Computed values

Within hybrid DFT (HSE06), a regular Si-Si bond with added H and F near the interface of nitrided SiO2 on Si(001) (1.2 angstroms inside the silicon from interface 1) (remark: one site in one model; not checked against measurements) is found to have an E_bind (free H and F atom reference, >0 = bound), q = 0 in both initial and final states of 6.84 eV, a binding energy (positive if bound) relative to a free H atom and a free F atom (Fermi level at the VBM of Si) of 6.84 eV, a binding energy (positive if bound) relative to a free H atom and a free F atom (Fermi level at mid-gap of Si) of 6.84 eV and a binding energy (positive if bound) relative to a free H atom and a free F atom (Fermi level at the CBM of Si) of 6.84 eV.

Within DFT (r2SCAN), a Ga atom (bonded to 4 O at 1.82 to 1.87 Å) in amorphous In-Ga-Zn oxide (In:Ga:Zn = 1:3:6) (defect-free, quenched sample 6) (remark: such values missed their lab check; a learned potential made the glass) is found to have a C_Q(⁷¹Ga) of 10.3 MHz and a quadrupole asymmetry parameter η of 0.38.

An O atom (neighbours Ga at 1.83 Å (which has 4 O), Ga at 1.84 Å (4 O), Zn at 2.35 Å (5 O), In at 2.37 Å (6 O)) in amorphous 2:3:1 indium-gallium-zinc oxide (defect-free, melt-quenched sample 1, broadened by 1 eV, energy scale aligned to the experimental peak of ZnO) was studied in r2SCAN with half a core hole (remark: such values missed their lab check; a learned potential made the glass), where its rising-edge energy at 0.25 Mb in the O K-edge absorption spectrum equals 532.81 eV, its centre of gravity of the oxygen K-edge X-ray absorption spectrum over 528–548 eV equals 538.99 eV, its oxygen K-edge absorption peak energy (1st of 4 peaks) equals 535.0 eV, its O K-edge absorption peak energy (2nd of 4 peaks) equals 538.1 eV, its O K-edge absorption peak energy (3rd of 4 peaks) equals 540.1 eV and its position of the 4th of 4 absorption peaks at the O K edge equals 547.4 eV.

Within LAK on r2SCAN geometries, heavily doped GaSb (F-43m) with 3.12% substitution of Ga by Ca ([Ca] = 5.5×10²⁰ cm⁻³) (neutral dopants repeated periodically, r2SCAN-rVV10 lattice constants of the undoped host, site symmetry 3m, SOC neglected) (remark: the same calculation in HSE06 missed its lab check; another form is close in energy, and other methods may prefer it) is found to have a calculated bandgap shift upon doping, measured between the host-like band edges of -0.059 eV.